- Si(001)-(2×1)-H surface with the in-plane lattice strained +3.0% from its unstrained value, reaction Si2H6(g) + H* → SiH3* + SiH4(g) (exchange with a surface group; the molecule's Si atom gives one of its own H atoms to the leaving group, and takes the surface's) at a surface Si atom, 2.51 nm² cell: HSE06-D3(BJ)//r2SCAN+rVV10 (remark: not checked against measurements) adsorption energy before reaction, E(adsorbed) − E(separated) -0.55 eV, energy change on going from the separated reactants to the separated products -0.39 eV, product-complex energy relative to the separated reactants (products adsorbed, not yet desorbed) -0.70 eV, desorption energy of the gaseous product 0.32 eV